TlBi2 in P6/mmm; r2SCAN+rVV10; electrons per atom (filled shells, Tl 6s) 1.8; band centre from the Fermi level (filled shells, Tl 6s) -5.86 eV; electrons per atom (filled shells, Tl 6p) 1.4; electrons per atom (filled shells, Bi 6s) 1.9; band centre from the Fermi level (filled shells, Bi 6s) -10.89 eV; electrons per atom (filled shells, Bi 6p) 3.0
RaMnS3 in P63/mmc; r2SCAN meta-GGA; electron density of states mass 0.79 m_e; effective density of conduction states at 300 K 1.8e+19 per cm³; distance to the next conduction band of its spin 0.16 eV; hole mass 0.88 m_e; hole density of states mass 0.88 m_e; effective density of valence states at 300 K 2.1e+19 per cm³
LaPd6In6 in Immm; r2SCAN meta-GGA; reflectance (450 nm) 52 %; reflectance (550 nm) 60 %; reflectance (633 nm) 60 %; reflectance (650 nm) 59 %
RbCoUN3 in P21/m; r2SCAN meta-GGA; electron effective mass 11.00 electron masses